Computed values

Calculations on AlGa5As6 [Cm, no. 8] with GFN1-xTB (tight binding) yield a volume of 23.7 Å³/atom.

With DFT-LDA, we obtain for ordered ZnSe0.5Te0.5 [P3m1, no. 156] a bulk modulus of 63 GPa.

Calculations on Mo3Ni [P2/m, no. 10] with DFT (PBEsol) yield a density of 10.11 g/cm³, a mean distance to the nearest neighbour of 2.590 Å, a lattice constant a of 2.590 Å, a lattice constant b of 4.328 Å, a lattice constant c of 5.148 Å and a β of the conventional cell of 99.53 °.

Calculations on ordered Cd0.5Zn0.5O [P-4m2, no. 115] (+1.2% biaxial strain in the (001) plane) with DFT (PBEsol) yield a lowest optical phonon at the zone centre (negative if imaginary) of 96.89 cm⁻¹.

With DFT (PBEsol), we obtain for B20 cobalt monosilicide [P2_13, no. 198] (-3% uniaxial strain along [001]) a volume of 10.5 Å³/atom.

With PET-MAD-S 1.6 (machine-learned potential), we obtain for InCuAg2 [P3m1, no. 156] (-0.75% biaxial strain in the (0001) plane) a volume of 17.3 Å³/atom.

Calculations on Heusler SnCoCu2 (at 4 GPa) with r2SCAN meta-GGA (remark: doubtful: the run may have ended in a false, metastable or unconverged electronic or spin state) yield a lattice constant a of 5.969 Å, a density of 9.518 g/cm³, a mean distance to the nearest neighbour of 2.585 Å, a shortest distance from Cu to its first shell of neighbours of 2.585 Å and a longest distance from Cu to its first shell of neighbours of 2.585 Å. In the lab, SnCoCu2 (Cu2AlMn type (L21), Fm-3m) at ambient pressure shows a = 5.98 Å.

Calculations on tetragonal PbTiO3 [P4mm] (+1.6% uniaxial strain along [110], other dimensions held) with DFT (PBEsol) yield a mean distance to the nearest neighbour of 2.003 Å, a shortest distance from Ti to its first shell of neighbours of 1.770 Å and a longest distance from Ti to its first shell of neighbours of 1.983 Å.

With MACE-MPA-0 (machine-learned potential), we obtain for protactinium nitride [P6_3/mmc, no. 194] a shear modulus (Hill average) of 48.99 GPa, a Young's modulus (Hill average) of 135.1 GPa, an energy relative to the rocksalt structure of 472.2 meV/atom, a Poisson's ratio (Hill average) of 0.379, a longitudinal speed of sound in a polycrystal of 4.376 km/s and a transverse speed of sound in a polycrystal of 1.933 km/s.

Calculations on CuPtCo [P3m1, no. 156] (on the lattice of CoNiCu) with SCAN yield a net moment of 0.63 μB/atom.

With optB88-vdW, we obtain for a two-dimensional (2D) nanosheet of SnTiS4 (remark: doubtful: the gap is so narrow that the bands may be crossed or inverted) a calculated band gap of 0.02 eV.

With r2SCAN meta-GGA, we obtain for Ti3NbSi2Ge2 [Pmmm, no. 47] (+2% uniaxial strain along [001]) a volume of 15.6 Å³/atom.